| crystal | space group | system | functional | result |
|---|---|---|---|---|
| Ni3In | I4/mmm | - | r2SCAN+rVV10 | resistivity times mean free path, ρλ (in the basal plane) 11.29 10⁻¹⁶ Ω m²; resistivity times mean free path, ρλ (along c) 6.917 10⁻¹⁶ Ω m² |
| NiSi2 | Fm-3m | +1% biaxial strain in the (001) plane | DFT (LDA) | resistivity times mean free path, ρλ (in the basal plane) 12.02 10⁻¹⁶ Ω m²; resistivity times mean free path, ρλ (along c) 13.27 10⁻¹⁶ Ω m²; energy relative to the unstrained cell 1.236 meV/atom; mean in-plane stress, positive in tension 1.619 GPa |
| Ga$_{2}$Y | P6/mmm | - | DFT-PBEsol | resistivity times mean free path, ρλ (in the basal plane) 13.21 10⁻¹⁶ Ω m²; resistivity times mean free path, ρλ (along c) 17.18 10⁻¹⁶ Ω m² |
| TaTiC | R3m | - | DFT-r2SCAN | resistivity times mean free path, ρλ (in the basal plane) 11.77 10⁻¹⁶ Ω m²; resistivity times mean free path, ρλ (along c) 7.704 10⁻¹⁶ Ω m² |